First-principles data

When SrCdPb (space group P63mc, No. 186) is calculated with r²SCAN, the D_calc is 7.40 g cm⁻³, the E_coh per atom is 2.46 eV/atom and the Fermi-level density of states is 0.06 per eV per atom. When Ni2SnO5 (space group C2/c, No. 15) is calculated with r2SCAN+U+rVV10, the D_calc is 6.48 g cm⁻³, the E_hull (compound itself excluded from the hull) is 57 meV atom⁻¹ and the Fermi-level density of states is 0.18 per eV per atom. When HgGeSe (space group P21/m, No. 11) is calculated with r2SCAN+rVV10, the D_calc is 8.02 g cm⁻³, the E_hull (compound itself excluded from the hull) is 70 meV atom⁻¹, the E_coh per atom is 2.60 eV/atom and the Fermi-level density of states is 0.09 per eV per atom. When Ru3Pd (space group P-3m1, No. 164) is calculated with r²SCAN, the D_calc is 12.29 g cm⁻³, the E_hull (compound itself excluded from the hull) is 7 meV atom⁻¹, the E_coh per atom is 5.74 eV/atom and the Fermi-level density of states is 0.93 per eV per atom. When Sc4Ni2In3Si (space group P-62m) is calculated with r²SCAN, the D_calc is 5.87 g cm⁻³, the E_hull (compound itself excluded from the hull) is 121 meV atom⁻¹, the E_coh per atom is 4.28 eV/atom and the Fermi-level density of states is 0.61 per eV per atom. When TlNiInI6 (space group P21/c) is calculated with r2SCAN+U, the D_calc is 4.55 g cm⁻³ and the E_hull (compound itself excluded from the hull) is 22 meV atom⁻¹. We ran r²SCAN on Cu6In (space group P4/nmm) and found that its D_calc is 9.19 g cm⁻³, its E_hull (compound itself excluded from the hull) is 35 meV atom⁻¹, its E_coh per atom is 3.66 eV/atom and its Fermi-level density of states is 0.28 per eV per atom. We ran HSE on GaMoO3 (space group R-3, No. 148) and found that its D_calc is 6.56 g cm⁻³. We ran r²SCAN on ReFeNi2 (space group C2/m, No. 12) and found that its D_calc is 12.34 g cm⁻³, its E_hull (compound itself excluded from the hull) is 80 meV atom⁻¹, its E_coh per atom is 5.42 eV/atom and its Fermi-level density of states is 0.62 per eV per atom. When TaVSbTe6 (space group C2/c, No. 15) is calculated with r2SCAN+rVV10, the D_calc is 7.14 g cm⁻³, the E_hull (compound itself excluded from the hull) is 88 meV atom⁻¹, the E_coh per atom is 3.73 eV/atom and the Fermi-level density of states is 0.22 per eV per atom. When Zn4InP5 (space group Pca21) is calculated with r2SCAN+rVV10, the D_calc is 4.85 g cm⁻³, the E_hull (compound itself excluded from the hull) is 87 meV atom⁻¹, the E_coh per atom is 2.92 eV/atom and the Fermi-level density of states is 0.11 per eV per atom. We ran r2SCAN+rVV10 on boron bismuthide (space group R-3m, No. 166) and found that its D_calc is 8.19 g cm⁻³, its E_hull (compound itself excluded from the hull) is 147 meV atom⁻¹, its E_coh per atom is 4.28 eV/atom and its Fermi-level density of states is 0.08 per eV per atom. We ran r²SCAN on Co23Ni3 (space group P-43m, No. 215) and found that its D_calc is 8.95 g cm⁻³, its E_hull (compound itself excluded from the hull) is 77 meV atom⁻¹, its E_coh per atom is 4.65 eV/atom and its Fermi-level density of states is 0.84 per eV per atom. When RbBaAs (space group F-43m) is calculated with r²SCAN, the D_calc is 3.93 g cm⁻³, the E_hull (compound itself excluded from the hull) is 84 meV atom⁻¹ and the E_coh per atom is 2.78 eV/atom. We ran r2SCAN+rVV10 on YZrAsS5 (space group P-1, No. 2) and found that its D_calc is 4.23 g cm⁻³, its E_hull (compound itself excluded from the hull) is 60 meV atom⁻¹ and its E_coh per atom is 5.05 eV/atom. We ran r²SCAN on Ba7Mo4Tc4O24 (space group P-43m, No. 215) and found that its D_calc is 6.83 g cm⁻³, its E_hull (compound itself excluded from the hull) is 68 meV atom⁻¹, its E_coh per atom is 5.82 eV/atom and its Fermi-level density of states is 0.16 per eV per atom. When Ba7Ru3Nb4O21 (space group R3, No. 146) is calculated with r²SCAN, the D_calc is 6.96 g cm⁻³, the E_hull (compound itself excluded from the hull) is 33 meV atom⁻¹, the E_coh per atom is 6.15 eV/atom and the Fermi-level density of states is 0.22 per eV per atom. We ran r2SCAN+rVV10 on Cu2Hg2SiSe5 (space group P-3m1, No. 164) and found that its D_calc is 7.48 g cm⁻³, its E_hull (compound itself excluded from the hull) is 188 meV atom⁻¹, its E_coh per atom is 2.94 eV/atom and its Fermi-level density of states is 0.31 per eV per atom. We ran r²SCAN on MgZnBeO3 (space group Pbca, No. 61) and found that its D_calc is 4.12 g cm⁻³, its E_hull (compound itself excluded from the hull) is 73 meV atom⁻¹ and its E_coh per atom is 5.04 eV/atom. We ran r²SCAN on Cu2RuO5 (space group P2/m, No. 10) and found that its D_calc is 6.34 g cm⁻³, its E_hull (compound itself excluded from the hull) is 34 meV atom⁻¹, its E_coh per atom is 4.36 eV/atom and its Fermi-level density of states is 0.19 per eV per atom. We ran r²SCAN on GdFeO3-type barium zirconium sulfide and found that its D_calc is 4.35 g cm⁻³, its E_hull (compound itself excluded from the hull) is -25 meV atom⁻¹ and its E_coh per atom is 5.46 eV/atom. When Sr5PtC2S2 (space group C2/m) is calculated with r²SCAN, the D_calc is 4.25 g cm⁻³, the E_coh per atom is 4.80 eV/atom and the Fermi-level density of states is 0.119 per eV per atom. We ran r²SCAN on Co2NiAl4 (space group I4/mmm, No. 139) and found that its D_calc is 5.20 g cm⁻³, its E_hull (compound itself excluded from the hull) is 96 meV atom⁻¹, its E_coh per atom is 4.52 eV/atom and its Fermi-level density of states is 0.43 per eV per atom. We ran r2SCAN+rVV10 on CuMgHgAlSe4 (space group I-4) and found that its D_calc is 5.41 g cm⁻³ and its E_coh per atom is 3.44 eV/atom. We ran r²SCAN on SrCaHf2O6 (space group Cmcm) and found that its D_calc is 7.29 g cm⁻³ and its E_coh per atom is 7.00 eV/atom. When BeSi2O5 (space group Ccc2, No. 37) is calculated with r2SCAN+rVV10, the D_calc is 2.65 g cm⁻³, the E_hull (compound itself excluded from the hull) is 35 meV atom⁻¹ and the E_coh per atom is 6.49 eV/atom. When La2HfO4 (space group C2/m, No. 12) is calculated with r2SCAN+rVV10, the D_calc is 7.07 g cm⁻³, the E_hull (compound itself excluded from the hull) is 70 meV atom⁻¹, the E_coh per atom is 7.26 eV/atom and the Fermi-level density of states is 0.00 per eV per atom. When Al3Si4Sb3 (space group Pm, No. 6) is calculated with r2SCAN+rVV10, the D_calc is 3.64 g cm⁻³, the E_hull (compound itself excluded from the hull) is 48 meV atom⁻¹, the E_coh per atom is 3.98 eV/atom and the Fermi-level density of states is 0.01 per eV per atom. We ran r²SCAN on Rh3F4 (space group P-1) and found that its D_calc is 7.47 g cm⁻³, its E_hull (compound itself excluded from the hull) is 98 meV atom⁻¹, its E_coh per atom is 4.12 eV/atom and its Fermi-level density of states is 0.36 per eV per atom. When iron antimonate (space group P21/c, No. 14) is calculated with r2SCAN+U, the D_calc is 6.01 g cm⁻³ and the E_hull (compound itself excluded from the hull) is -81 meV atom⁻¹. In the lab, FeSbO4 (rutile, P42/mnm) shows a density of 6 g/cm³ (powder). When barium sulfate (space group Cmcm, No. 63) is calculated with r²SCAN, the D_calc is 3.94 g cm⁻³, the E_hull (compound itself excluded from the hull) is 70 meV atom⁻¹ and the E_coh per atom is 5.08 eV/atom. In the lab, BaSO4 (Pnma) shows a cohesive energy of 2929 kJ/mol (298 K, standard enthalpy of atomisation). In the lab, BaSO4 (rhombic, Pnma) shows a density of 4.5 g/cm³. We ran r2SCAN+U on Cu4Fe2O5 (space group Pc, No. 7) and found that its D_calc is 4.80 g cm⁻³ and its E_hull (compound itself excluded from the hull) is 100 meV atom⁻¹.